Simulation summary

compound & space group & case & functional & lowest zone-center optical phonon frequency (negative if imaginary) [cm-1] \\
\hline
ZnCdO2 & P4/mmm & +1.2% uniaxial strain along [001] & DFT-HSE06 & -131.9 \\